With RPBE//r²SCAN+rVV10, we obtain for a neutral Te atom on Ge's site in bare Ge(001)-(2×1) surface, biaxial strain −3.0% (1.20 nm² surface cell) (remark: r2SCAN+rVV10 missed its lab check; its electronic state is in doubt; may include the trapping of the dopant's carrier) an E$_{seg}$(9→3), inter-row site, negative = favourable of -0.87 eV.